LiLuF4 in I41/a | DFT-HSE06 | calculated E_g^dir: 10.07 eV; vs experiment: band gap 10.4 eV (scheelite, single crystal)
La2CCl2 in R-3m | DFT-HSE06 | calculated E_g^dir: 1.18 eV
Sr3Pb2Ta4O15 in P-3c1 | DFT-HSE06 | calculated E_g^dir: 4.45 eV | calculated band gap with SOC: 4.17 eV | theoretical density: 8.48 g/cm³ | formation energy ΔE_cp relative to the most competing phases: 36 meV/atom
Na2AgBr3 in P-3m1 | DFT-HSE06 | calculated E_g^dir: 3.83 eV
(Br2)(NH3)2 in R-3m | vdW-DF2 | calculated E_g^dir: 2.21 eV
NaMgCd3P3 in R3m | DFT-HSE06 | calculated E_g^dir: 1.02 eV
BaTa2Se3S in Cmm2 | DFT-HSE06 | calculated E_g^dir: 0.84 eV
LiEuAlF6 in F-43m | DFT-r2SCAN | calculated E_g^dir: 2.15 eV